{"formula": "Ge5Si", "sg": "Imm2", "case": "+0.5% biaxial strain in the (001) plane", "xc": "GFN1-xTB (tight binding)", "remark": "doubtful: the gap is so narrow that the bands may be inverted", "effective mass of electrons [m0]": 0.31}
{"formula": "Na2PdC2", "sg": "P-3m1", "xc": "DFT-PBEsol", "effective mass of electrons [m0]": 0.21}
{"formula": "SnSiO4", "sg": "C2", "case": "+3% biaxial strain in the (100) plane", "xc": "vdW-DF-cx", "effective mass of electrons [m0]": 0.67}
{"formula": "Na2O", "sg": "Fm-3m", "case": "+4.5% shear strain between [001] and [110]", "xc": "optB88-vdW", "effective mass of electrons [m0]": 0.33}
{"formula": "HfZr3O8", "sg": "P-42m", "xc": "RPBE", "effective mass of electrons [m0]": 0.83}
{"formula": "TaNbV2O10", "sg": "P4", "xc": "DFT-PBEsol", "remark": "doubtful", "effective mass of electrons [m0]": 0.93}
{"formula": "BaSrZr2O6", "sg": "Fm-3m", "xc": "DFT-PBEsol", "effective mass of electrons [m0]": 0.48}
{"formula": "zinc-blende BeS", "case": "-1% uniaxial strain along [001]", "xc": "PBEsol+D3(BJ)-ATM", "effective mass of electrons [m0]": 0.36}